(100) face of silicon, 2×1 reconstructed and covered with one hydrogen per dimer atom, after 1.7 hydrogen atoms per square nanometer are swapped for bromine, recoil ejection of Br from the surface, primary knock-on atom Br in the topmost position, 1 Br–Si bond to the slab, directed along the normal toward vacuum, 1.18 nm² cell, 0 K
functional: r2SCAN+rVV10 on r2SCAN geometries
remark: the same calculation in r2SCAN missed its lab check on differences between elements' cohesive energies
neutral Br removal energy at frozen geometry: 3.78 eV

Ge(100)-(2×1), with one SH and one H on each dimer, and every SH on the same side of the row, recoil ejection of Ge(SH) from the surface, Ge(SH) recoiling as a unit along the outward normal, bound to the surface by 3 Ge–Ge bonds, its Ge initially 2.38 Å below the uppermost atom, 1.28 nm² supercell at 0 K
functional: r²SCAN
remark: this method missed its lab check on differences between elements' cohesive energies
unrelaxed binding energy of Ge(SH) (cost of removal as a neutral unit, all atoms fixed): 5.00 eV

β-Si3N4(0001) with 6.0 NH2 and 6.0 NH per nm², then modified (added HCl: 0.7 per nm²), recoil ejection of Cl from the surface, kick along the outward normal to the Cl atom, which has no covalent bonds to the surface and is outermost, 1.50 nm² cell at 0 K
functional: HSE06 on r2SCAN geometries
remark: not checked against measurements; it's an ion on the surface but leaves neutral, so this includes moving an electron
neutral Cl removal energy at frozen geometry: 5.41 eV

Si0.5Ge0.5(100)-(2×1), with one H on each dimer atom, then modified (H replaced by F: 4.9 per nm²), recoil ejection of SiF3 from the surface, COM kick to SiF₃ along the outward normal, 1 Si-Ge bond to slab, group's Si at depth 0.89 Å from topmost atom, A_cell = 1.22 nm², T = 0 K
functional: r2SCAN+rVV10 on r2SCAN geometries
remark: not checked against measurements
unrelaxed binding energy of SiF₃ (cost of removal as a neutral unit, all atoms fixed): 3.06 eV

hydroxylated monoclinic ZrO2(-111), with 4.5 bridging OH per nm², recoil ejection of OH from the surface, recoil group: whole OH, direction: outward normal, O-Zr bonds to surface: 2, depth of group's O below highest atom: 0.39 Å, cell: 1.33 nm², temperature: 0 K
functional: PBEsol on r2SCAN geometries
remark: not checked against measurements
unrelaxed binding energy of OH (cost of removal as a neutral unit, all atoms fixed): 5.89 eV

initially clean TiN(100) with 5.6 F atoms added per nm², recoil ejection of F from the surface, primary knock-on atom F in the topmost position, 1 F–Ti bond to the slab, directed along the normal toward vacuum, 0.71 nm² cell, 0 K
functional: r²SCAN
remark: not checked against measurements
neutral F removal energy at frozen geometry: 6.03 eV

chlorinated monoclinic HfO2(-111), with 2.3 terminal Cl and 6.9 bridging Cl per nm², recoil ejection of Cl from the surface, primary knock-on atom Cl, 0.69 Å deeper than the outermost atom, 2 Cl–Hf bonds to the slab, directed along the normal toward vacuum, 1.31 nm² cell, 0 K
functional: r²SCAN
remark: not checked against measurements
neutral Cl removal energy at frozen geometry: 5.35 eV

bare α-Al2O3(0001), recoil ejection of Al from the surface, kick 25° from the outward normal at a random open azimuth to the Al atom, which has 3 Al-O bonds to the surface and is outermost, 1.37 nm² cell at 0 K
functional: HSE06 on r2SCAN geometries
remark: not checked against measurements
neutral Al removal energy at frozen geometry: 14.15 eV

bare TiC(100) slab, recoil ejection of C from the surface, C recoil perpendicular to and away from the surface, outermost site, 5 C–Ti surface bonds, cell area 0.75 nm², 0 K
functional: RPBE on r2SCAN geometries
remark: not checked against measurements
neutral C removal energy at frozen geometry: 8.42 eV

α-quartz SiO2(0001) with 9.7 F per nm², recoil ejection of F from the surface, primary knock-on atom F in the topmost position, 1 F–Si bond to the slab, directed along the normal toward vacuum, 1.44 nm² cell, 0 K
functional: RPBE on r2SCAN geometries
remark: not checked against measurements
neutral F removal energy at frozen geometry: 6.68 eV

(111) surface of copper, initially bare, with 6.1 chlorine atoms added per square nanometer, recoil ejection of Cl from the surface, Cl recoil perpendicular to and away from the surface, outermost site, 3 Cl–Cu surface bonds, cell area 0.66 nm², 0 K
functional: PBEsol on r2SCAN geometries
remark: the same calculation in r2SCAN missed its lab check on differences between elements' cohesive energies
neutral Cl removal energy at frozen geometry: 3.69 eV

(110) surface of molybdenum, initially bare, with 3.6 chlorine atoms added per square nanometer, recoil ejection of Cl from the surface, Cl recoil perpendicular to and away from the surface, outermost site, 3 Cl–Mo surface bonds, cell area 0.84 nm², 0 K
functional: RPBE on r2SCAN geometries
remark: the same calculation in r2SCAN missed its lab check on differences between elements' cohesive energies
neutral Cl removal energy at frozen geometry: 3.97 eV

rearranged form of amorphous InGaZnO4 with OH, recoil ejection of Ga(OH) from the surface, recoil group: whole Ga(OH), direction: outward normal, Ga-O bonds to surface: 3, depth of group's Ga below highest atom: 2.48 Å, cell: 1.16 nm², temperature: 0 K
functional: HSE06 on r2SCAN geometries
remark: not checked against measurements; a learned potential made the glass
unrelaxed binding energy of Ga(OH) (cost of removal as a neutral unit, all atoms fixed): 8.88 eV